First-principles data

Si (Fd-3m) with Be on 3.12% of the Si sites (1.5×10²¹ cm⁻³), periodic array of neutral dopants, at the undoped r2SCAN lattice, no spin-orbit coupling by LAK on r2SCAN geometries (remark: the same calculation in HSE06 missed its lab check) => conductivity effective mass of the undoped host with the same number of holes in the rigid-band model 0.451 m_0, unscreened intraband plasma energy ħω_p of the dopant-free host with the Fermi level rigidly shifted to the same hole density 3.08 eV
P-4m2 Si3Ge with 1.9×10²⁰ Sb atoms/cm³ occupying 1.56% of the Ge positions, ordered alloy, neutral dopants in a periodic supercell, undoped r2SCAN lattice parameters, without SOC by TASK on r2SCAN geometries (remark: the same calculation in HSE06 missed its lab check) => optical mass m_opt of the unperturbed host bands filled to the same electron concentration 0.446 m_0, ħω_p (unscreened, undoped host in the RBA, equal electron density) 0.763 eV
GaP (space group F-43m) doped with 3.9×10²⁰ cm⁻³ Te occupying 1.56% of the P sublattice, periodic charge-neutral doping, pristine r2SCAN lattice constants, SOC not included by LAK on r2SCAN geometries (remark: the same calculation in HSE06 missed its lab check) => optical mass m_opt of the unperturbed host bands filled to the same electron concentration 0.400 m_0, ħω_p (unscreened, undoped host in the RBA, equal electron density) 1.15 eV
cubic BN (F-43m) with a 1.56% Si fraction on the B sublattice (1.3×10²¹ cm⁻³), periodic charge-neutral doping, pristine r2SCAN lattice constants, SOC not included by r2SCAN meta-GGA (remark: the same calculation in HSE06 missed its lab check) => optical mass m_opt of the unperturbed host bands filled to the same electron concentration 0.417 m_0, ħω_p (unscreened, undoped host in the RBA, equal electron density) 2.10 eV
BP (space group F-43m) doped with 6.7×10²⁰ cm⁻³ Si occupying 1.56% of the B sublattice, periodic charge-neutral doping, pristine r2SCAN lattice constants, SOC not included by TASK on r2SCAN geometries (remark: the same calculation in HSE06 missed its lab check) => optical mass m_opt of the unperturbed host bands filled to the same electron concentration 0.352 m_0, ħω_p (unscreened, undoped host in the RBA, equal electron density) 1.62 eV
GaP (space group F-43m) doped with 7.7×10²⁰ cm⁻³ Be occupying 3.12% of the Ga sublattice, periodic charge-neutral doping, pristine r2SCAN lattice constants, SOC not included by LAK on r2SCAN geometries (remark: the same calculation in HSE06 missed its lab check) => conductivity effective mass of the undoped host with the same number of holes in the rigid-band model 0.486 m_0, unscreened intraband plasma energy ħω_p of the dopant-free host with the Fermi level rigidly shifted to the same hole density 1.48 eV